Calculated properties

HSE06 predicts that substitutional Ir on the Pt site in freestanding 1T-PtSe2 monolayer (remark: such sites, shapes and spins missed their lab check) has a distance from the Ir atom to its nearest neighbour, Se (charge +1) of 2.43 Å, a Bader charge of the Ir atom (charge +1) of 0.25 e, a net spin moment (charge 0) of 1 μB, a distance from the Ir atom to its nearest neighbour, Se (charge 0) of 2.46 Å, a Bader charge of the Ir atom (charge 0) of 0.30 e and a net spin moment (charge -1) of 0.0 μB.

HSE06 predicts that Ir replacing one Pd atom in isolated 1L pentagonal PdSe2 (remark: such sites, shapes and spins missed their lab check) has a distance from the Ir atom to its nearest neighbour, Se (charge -1) of 2.38 Å and a Bader charge of the Ir atom (charge -1) of -0.02 e.